Computed values

We ran HSE06 on PdNiSn2 in P4/mmm, no. 123 (remark: doubtful: it includes the strain energy of another functional's geometry) and found that its formation energy is -0.25 eV/atom.